Calculated properties

Within GFN1-xTB (tight binding), WPt$_{8}$ [I4/mmm] is found to have a G$_{H}$ of 25.87 GPa, a VRH Young's modulus of 74.18 GPa, a C11 of 209.1 GPa, a C12 of 172.1 GPa, a C13 of 176.7 GPa and a C33 of 215.3 GPa.